Computed values

According to r2SCAN molecular dynamics, one impact of a neutral 5 eV H atom on uncovered amorphous Al2O3 surface (incident along the normal, on a line that passes 0.79 Å from O 0.6 Å below the top and 0.88 Å from Al 1.2 Å below the top, slab at 0 K) (remark: one trajectory, not a mean; a learned potential made the glass) has a max. H depth relative to the highest host atom (positive below, negative above) of 0.34 Å, a shortest distance reached between the projectile and any aluminum atom of 1.20 Å, a shortest distance reached between the projectile and any oxygen atom of 0.95 Å, a max. recoil energy (target Al atoms) of 0.38 eV and a max. recoil energy (target O atoms) of 0.34 eV.